Calculated properties

crystal & space group & case & theory & remark & result \\
\hline
YPd₂Sn₂(100) surface & #129 & 6.6 Å slab & r2SCAN+SOC & - & vacuum work function 4.1 eV \\
CsCd₂BO₃Cl₂ & #155 & - & GGA-PBEsol & - & density ρ 3.411 g/cm³; nearest-neighbor distance averaged over all atoms 2.020 angstrom; length of lattice vector a 5.284 angstrom; unit-cell parameter c 29.45 angstrom; mean separation ⟨d⟩ between cadmium and its 3 closest neighbors 2.171 angstrom \\
CaMgF4 & - & (001) film, about 8 Å thick (on the ordered crystal's own axes), with H for the outermost F & HSE & - & calculated energy band gap 5.6 eV \\
MgSc₅Se₆(010) surface & #12 & 17.2 Å slab & HSE & - & DOS within ~0.2 eV of EF 0.434 states/eV per atom \\
Pt₂Al & #225 & substitutional Ir impurity at the Pt site (IrPt), site fraction 1/16 & HSE & - & substitution energy 1.2 eV \\
Zn4STe3 & Cm & - & GGA-PBEsol & - & optical transition energy (median) 4.567 eV \\
PdRhSe₃ & #148 & - & PET-OMAD-S (machine-learned potential) & - & C44 41.34 GPa; Hill-averaged Poisson ratio 0.372; polycrystalline longitudinal elastic wave velocity vl 4.501 km/s; transverse acoustic velocity vT in polycrystalline form 2.031 km/s; Debye temperature from elastic wave velocities 255.1 K \\
Tl₂ZnSiTe₄ & #121 & - & DD-r2SCANH & - & calculated largest energy gap near the Fermi level 1.262 eV; calculated energy gap between occupied and unoccupied states 1.262 eV \\
γ-Ti₃O₅ & #15 & substitutional Se impurity at the O site (SeO) (site 1 of 3), site fraction 1/20 & HSE & doubtful: it includes the strain energy of another functional's geometry & substitution energy 5.6 eV \\
Yb₅Ag₃ & #69 & neutral Yb vacancy (VYb) (site 3 of 3), 32-site supercell & GGA-PBEsol & doubtful: the average over energy may be far from the value at the Fermi level itself, and can even change the other way & DOS within ~0.4 eV of EF 6.685 states/eV per atom \\
La₆PdPt₃Ge₄ & #5 & - & PET-MAD-S 1.6 (machine-learned potential) & - & transverse acoustic velocity vT in polycrystalline form 1.623 km/s; Debye temperature from elastic wave velocities 184.6 K \\
MgYPdAu(110) surface & #216 & 9.6 Å slab & r²SCAN & - & specific surface energy 1.0 J/m2 \\
CsIn₃ & #22 & neutral In vacancy (VIn) (6-fold site), In-rich environment, 24 atoms per supercell & PET-OMAD-S (machine-learned potential) & doubtful: a label or description may not fit the structure that was computed & formation energy E_f 0.6 eV \\
CsLiCl2 & P4/nmm & Te substituting for Cl (6-fold site), 1 in 16 & r2SCAN+D4 & - & calculated largest energy gap near the Fermi level 4.099 eV; calculated energy gap between occupied and unoccupied states 0.000 eV \\
Ruddlesden-Popper Sr₃Fe₂O₇ & - & substitutional N impurity at the O site (NO) (site 1 of 3), site fraction 1/28 & r2SCAN+rVV10 & doubtful: it includes the strain energy of another functional's geometry & substitution energy 4.5 eV \\
W2CoNi & C2/m & (010) surface, 5.5 Å film & HSE & - & DOS within ~0.2 eV of EF 0.507 states/eV per atom; spin polarisation near the Fermi level 14.36 %; maximum local spin moment 2.052 Bohr magnetons \\